Simulation summary

Q: What does GGA-PBEsol give for a (11-20)-oriented surface of hexagonal NbRuGe in P-6m2, no. 187 (slab thickness = 10.6 Å)?
A: The density of states N(E) averaged over approximately EF ± 0.2 eV is 0.804 states/eV per atom.

Q: What does AM05 give for the (110) surface of Sc3CP in Cmcm (13.3 Å film)?
A: The density of states N(E) averaged over approximately EF ± 0.2 eV is 0.911 states/eV per atom.

Task: estimate the HSE result for the (100) surface of Zr2Ta2WC5 in C2/m (13.8 Å film).
Answer: density of states N(E) averaged over approximately EF ± 0.2 eV 0.214 states/eV per atom

Q: What does r²SCAN+D3(BJ)-ATM give for tetragonal SrCuGe in I4_1md, no. 109?
A: The density of states N(E) averaged over approximately EF ± 0.2 eV is 0.435 states/eV per atom.

Task: estimate the GGA-PBEsol result for a (101)-oriented surface of tetragonal ScZr5Ru4 in P4/mmm, no. 123 (slab thickness = 12.7 Å).
Answer: density of states N(E) averaged over approximately EF ± 0.2 eV 0.904 states/eV per atom

Task: estimate the r²SCAN result for the (001) surface of Fe4Co in Fmmm (9.9 Å film) (remark: doubtful: two programs disagree under PBEsol).
Answer: density of states N(E) averaged over approximately EF ± 0.2 eV 0.685 states/eV per atom and spin polarization near the Fermi level -60.73 %

Q: What does r²SCAN give for rhombohedral Ir2CuAl4 in R-3m, no. 166?
A: The density of states N(E) averaged over approximately EF ± 0.2 eV is 0.232 states/eV per atom.

Q: What does EV93 give for a (110)-oriented surface of orthorhombic MgNi2H3 in Cmce, no. 64 (slab thickness = 4.0 Å)?
A: The density of states N(E) averaged over approximately EF ± 0.2 eV is 0.329 states/eV per atom.

Task: estimate the r²SCAN result for a (110)-oriented surface of tetragonal LaCu2SnSb in P4/nmm, no. 129 (slab thickness = 8.8 Å).
Answer: density of states N(E) averaged over approximately EF ± 0.2 eV 0.353 states/eV per atom

Task: estimate the GGA-PBEsol result for a (100)-oriented surface of tetragonal Sr2Pd4P3 in I-4m2, no. 119 (slab thickness = 4.2 Å).
Answer: density of states N(E) averaged over approximately EF ± 0.2 eV 0.547 states/eV per atom

Task: estimate the r²SCAN result for the (10-10) surface of FeB4 in P63/mmc (7.4 Å film).
Answer: density of states N(E) averaged over approximately EF ± 0.2 eV 0.265 states/eV per atom, spin polarization near the Fermi level -20.99 % and max. atomic spin moment ms 2.327 μB

Task: estimate the WC result for a (110) film of TiRu2Si (about 15 Å thick, with Pb for the outermost Si).
Answer: density of states N(E) averaged over approximately EF ± 0.2 eV 0.468 states/eV per atom

Task: estimate the GGA-PBEsol result for a (100)-oriented surface of tetragonal TaW4Mo4 in I4/mmm, no. 139 (slab thickness = 14.2 Å).
Answer: density of states N(E) averaged over approximately EF ± 0.2 eV 0.911 states/eV per atom

Task: estimate the HSE result for a (001)-oriented surface of orthorhombic V3SiC in Pnma, no. 62 (slab thickness = 22.2 Å).
Answer: density of states N(E) averaged over approximately EF ± 0.2 eV 0.364 states/eV per atom

Task: estimate the r²SCAN+SOC result for CaLaCuGa in F-43m.
Answer: density of states N(E) averaged over approximately EF ± 0.2 eV 0.640 states/eV per atom and mean Fermi speed 4.515 10⁵ m/s

Q: What does HSE give for a (100)-oriented surface of tetragonal MnFe2Pt in I4/mmm, no. 139 (slab thickness = 3.6 Å) (remark: not the ground state)?
A: The density of states N(E) averaged over approximately EF ± 0.2 eV is 0.266 states/eV per atom, the spin polarization near the Fermi level is -19.95 % and the max. atomic spin moment ms is 4.330 μB.

Task: estimate the HSE result for Ag4Zn5Al in P4/mmm.
Answer: density of states N(E) averaged over approximately EF ± 0.2 eV 0.253 states/eV per atom

Task: estimate the r²SCAN result for a (110)-oriented surface of orthorhombic NbMo2Pt in Ama2, no. 40 (slab thickness = 10.2 Å).
Answer: density of states N(E) averaged over approximately EF ± 0.2 eV 0.910 states/eV per atom

Task: estimate the HSE result for a (11-20)-oriented surface of rhombohedral La2Sc3 in R-3m, no. 166 (slab thickness = 6.8 Å).
Answer: density of states N(E) averaged over approximately EF ± 0.2 eV 0.987 states/eV per atom

Task: estimate the LDA result for a (11-20)-oriented surface of trigonal TaNbW4 in P-3m1, no. 164 (slab thickness = 9.0 Å).
Answer: density of states N(E) averaged over approximately EF ± 0.2 eV 0.727 states/eV per atom

Task: estimate the HSE result for a (11-20)-oriented surface of trigonal ScAu2Zn2Ga in P-3m1, no. 164 (slab thickness = 8.9 Å).
Answer: density of states N(E) averaged over approximately EF ± 0.2 eV 0.273 states/eV per atom

Q: What does GGA-PBEsol give for a (100)-oriented film of HfGe2 (approximately 8 Å thick, with Si on the outermost Ge sites)?
A: The density of states N(E) averaged over approximately EF ± 0.2 eV is 0.715 states/eV per atom.

Q: What does r²SCAN+rVV10 give for HfNiGe2 in Pmn21?
A: The density of states N(E) averaged over approximately EF ± 0.2 eV is 0.385 states/eV per atom.

Task: estimate the GGA-PBEsol result for a (10-10)-oriented surface of trigonal MgRh3In2 in P-3m1, no. 164 (slab thickness = 15.5 Å).
Answer: density of states N(E) averaged over approximately EF ± 0.2 eV 0.406 states/eV per atom